{"formula": "Pb4S2SeTe", "sg": "R3m", "case": "neutral S vacancy (site 2 of 2), under -2% of biaxial strain in the (0001) plane, 32-atom cell, from the pure elements", "xc": "PBE", "formation energy E_f [eV]": 2.1}
{"formula": "ZnSnO3", "sg": "R32", "xc": "PBE", "elastic constant C33 [GPa]": 230.8, "elastic constant C44 [GPa]": 46.80, "polycrystalline Poisson's ratio ν (Hill average)": 0.350, "longitudinal sound speed in the polycrystalline material [km s⁻¹]": 5.815, "transverse wave speed cT in a polycrystalline solid [km s⁻¹]": 2.792, "θD from elastic constants [K]": 409.3}
{"formula": "Pb2SnS2Se", "sg": "P3m1, #156", "xc": "PBE", "volume [A^3/atom]": 27}
{"formula": "Hg2ZnTe3", "case": "(010) thin film, ~13 Å slab cut parallel to {110} of the cubic parent structure, with Se occupying the outermost Te sites", "xc": "r2SCAN+D3(BJ)-ATM", "electron affinity (EA) [eV]": 4.5}